Computed values

[r²SCAN] Ru (P63/mmc), Al-H pair (Al on Ru's site and interstitial H), 96-site supercell, 2.02 Å apart, sharing 4 host neighbours, H beside 5 Ru: d_min(H-Ru) = 1.90 Å